K3Tl5Cu12Te16 (space group P4/mmm) / PBEsol / net magnetic moment μ 0.0 μ_B/atom
rock-salt BaS (space group Fm-3m) / r2SCAN+rVV10 / pressure dependence of the mean index of refraction d⟨n⟩/dP 10.92 10⁻³ per GPa / max. stress optical coefficient (SOC) 13.93 per TPa / largest longitudinal-mode acousto-optic figure of merit 9.00 10⁻¹⁵ s³/kg
Mg2In3Sb4Cl (space group I-4m2) / HSE06 / formation energy -0.5 eV/atom
chalcostibite-type copper antimony diselenide / r2SCAN+D4 / electron effective mass m* 0.49 m0
Ac2GeI2 (space group R-3m) / r2SCAN+D4 / electron effective mass for density of states calculations 2.58 m0 / smallest vertical gap to the next band up among states near the conduction band edge 1.91 eV / minimum directional electron effective mass 0.33 m0 / CB to CB+1 separation ΔE at the CBM k-point 2.26 eV / valence-band DOS effective mass 4.65 m0 / smallest energy separation to the next band among states near the valence band maximum 0.00 eV
LaTc2Ga2C (space group P4/mmm) / r2SCAN / formation energy ΔEcp relative to the most competing phases -22 meV atom⁻¹ / electronic DOS g(EF) 0.52 per eV per atom
LiPd5Bi3 (space group P63/mcm) / r2SCAN+rVV10 / density ρ 11.56 g/cc / formation energy ΔEcp relative to the most competing phases 68 meV atom⁻¹ / cohesive energy 3.78 eV/atom / electronic DOS g(EF) 0.39 per eV per atom
BiAlTeO6 (space group Pna21) / a calculation of effective masses (r2SCAN on HSE06's structure, without spin-orbit coupling) / r2SCAN-calculated average mh* 1.61 m0 / electron effective mass for density of states calculations 1.94 m0 / minimum directional electron effective mass 0.93 m0 / largest principal value of the conduction-band effective mass tensor 1.62 m0 / CB to CB+1 separation ΔE at the CBM k-point 0.36 eV / valence-band DOS effective mass 1.61 m0